| formula | system | functional | remark | mean ICOHP of the intact back bonds to Si, Ti before the modification (surface Si bonded to 1 S of the added atoms) [eV] | mean ICOHP of the intact back bonds to Si, Ti after the modification (surface Si bonded to 1 S of the added atoms) [eV] |
|---|---|---|---|---|---|
| rearranged bare-surface C54-TiSi2(001) with 15.3 S atoms per nm² adsorbed | periodic surface cell, 1.57 nm² in area | r²SCAN+rVV10 | a rebuilt layer, which a real surface needn't reach; from a provisional projection | -1.97 | -2.05 |